DFT results

Compound & Symmetry & System & lab value & Method & Result \\
\hline
orthorhombic TiBaRa$_{2}$S$_{5}$ & Fmmm, #69 & - & - & HSE06 & calculated band gap 2.34 eV \\
Eu(OH)Cl & P63mc & - & - & PBE & volume 19.2 Å³ per atom \\
trigonal Ni$_{2}$BiNaO$_{6}$ & P312, #149 & - & - & r2SCAN & volume 13.3 Å³ per atom \\
tetragonal SrTlF$_{3}$ & P4/nmm, #129 & - & - & HSE06 & magnetic moment 0.00 μB per atom \\
monoclinic PdTl$_{2}$Br$_{5}$Cl & Cm, #8 & - & - & HSE06 & calculated least direct gap 1.73 eV \\
monoclinic WTaCr$_{2}$O$_{8}$ & P2, #3 & - & - & r2SCAN & volume 10.7 Å³ per atom \\
B2 sodium fluoride & - & - & NaF (rocksalt, Fm-3m): formation enthalpy -576.5 kJ/mol (298 K) & r2SCAN & formation energy -2.81 eV per atom \\
SrNi2 & Fd-3m & double counting: fixed, kelvin: 600 & - & PBEsol+DMFT at 600 K with a fixed double counting, paramagnetic & paramagnet's gap by DMFT 0.0 eV; mass enhancement by DMFT 1.5; electronic heat capacity coefficient γ by DMFT, per formula unit 8.9 mJ/(mol K²); paramagnet's largest lasting local moment along one axis by DMFT 0.1 μB; largest instantaneous local moment along one axis by DMFT 0.94 μB \\